Calculated properties

CuCo (No. 123)
functional: AM05
remark: doubtful: it includes the strain energy of another functional's geometry
alloy formation energy referenced to the Fm-3m phases of cobalt and copper: 184.2 meV atom⁻¹